Calculations on a Si atom (bonded to 4 O at 1.60 to 1.65 Å; 6.7 Å into the amorphous SiO2 from the interface) in a stack of layer of (001)-oriented m-HfO₂ with an amorphous SiO₂ underlayer with PBEsol ΔSCF on HSE06 geometries (remark: atoms' shifts narrowly missed their lab check; one small model of the interface; the frozen core made Si's shifts 12% too large in test molecules) yield a core-level Si 2p binding-energy shift (relative to the mean line inside the amorphous SiO2) of 0.05 eV, an initial-state part of the Si 2p shift (relative to the mean line inside the amorphous SiO2) of 0.03 eV and a final-state (screening) part of the Si 2p shift (relative to the mean line inside the amorphous SiO2) of 0.02 eV.

Calculations on a Si atom (bonded to 3 O at 1.62 to 1.63 Å and 1 Si at 2.46 Å; 1.3 Å from the defect's centre; 4.5 Å into the amorphous SiO2 from the interface) at an O vacancy (charge 0; 4.0 Å into the amorphous SiO2 from the interface) in a stack of heterostructure of SiO₂ on 4H-SiC with (112̄0) substrate orientation with PBEsol ΔSCF on HSE06 geometries (remark: atoms' shifts narrowly missed their lab check; one small model of the interface; the frozen core made Si's shifts 12% too large in test molecules) yield a core-level Si 2p binding-energy shift (relative to the same atom without the defect) of -0.60 eV, an initial-state part of the Si 2p shift (relative to the same atom without the defect) of -0.13 eV and a final-state (screening) part of the Si 2p shift (relative to the same atom without the defect) of -0.47 eV.

Calculations on a Si atom (bonded to 1 O at 1.71 Å and 3 Si at 2.33 to 2.41 Å; 4.4 Å from the defect's centre; 2.7 Å into the Si from the interface) at a regular Si-Si bond with added H (charge +1; 1.9 Å into the Si from the interface) in a stack of SiO₂/Si(001) stack (structure 2) with PBEsol ΔSCF on HSE06 geometries (remark: atoms' shifts narrowly missed their lab check; one small model of the interface; the frozen core made Si's shifts 12% too large in test molecules) yield a core-level Si 2p binding-energy shift (relative to the mean line inside the Si without the defect) of 1.24 eV, an initial-state part of the Si 2p shift (relative to the mean line inside the Si without the defect) of 1.02 eV and a final-state (screening) part of the Si 2p shift (relative to the mean line inside the Si without the defect) of 0.22 eV.

With HSE06 ΔSCF on r2SCAN geometries, we obtain for C on Si's site next to interstitial Cl in diamond cubic Si (space group Fd-3m) (charge +1, atom: Si with 1 C at 1.93 Å, 1 Cl at 2.13 Å and 2 Si at 2.38 to 2.45 Å, 1.9 Å from the defect) (remark: such values missed their lab check; one k-point can split like atoms by about 0.3 eV; the frozen core may make Si's shifts 10 to 20% too large) a core-level Si 2p binding-energy shift (relative to the perfect crystal) of 1.74 eV.